First-principles data

Ti2LaBa2O7 [I4/mmm]; DFT (r2SCAN); electronic density of states near the Fermi level (within about 0.4 eV) 0.311 states/eV per atom
CrMo2W2C5 [Amm2], B_{C} defect (site 4 of 5), site fraction 1/25; DFT (r2SCAN); electronic density of states near the Fermi level (within about 0.4 eV) 0.244 states/eV per atom
PtTe [R-3m], Re_{Pt} defect, site fraction 1/14; optB88-vdW; electronic density of states near the Fermi level (within about 0.4 eV) 0.488 states/eV per atom
Al15Ag2NiCo3 [Cm]; SOGGA11; electronic density of states near the Fermi level (within about 0.4 eV) 0.465 states/eV per atom; spin polarisation of the electronic states near the Fermi level -8.79 %; largest local magnetic moment (spin contribution) 0.457 μB
SnSi5CGe5 [Cm], neutral v_{Si} defect (site 4 of 5), 36 atoms per supercell; DFT (PBEsol) (remark: doubtful: it relaxed to a cell whose proportions differ from the given one's by over 8%); electronic density of states near the Fermi level (within about 0.4 eV) 0.224 states/eV per atom
InPt4Hf [P21/m], neutral Ar_{i} defect, 24 atoms per supercell; r²SCAN+SOC; electronic density of states near the Fermi level (within about 0.4 eV) 0.314 states/eV per atom
Au3In4Sn2 [P-3m1], neutral Au-on-Sn antisite, 36-atom cell; r²SCAN+SOC; electronic density of states near the Fermi level (within about 0.4 eV) 0.348 states/eV per atom
Ca8As5P [I-4], Ge substituting for As (site 1 of 2), 1 in 10; hybrid DFT (HSE06); electronic density of states near the Fermi level (within about 0.4 eV) 0.294 states/eV per atom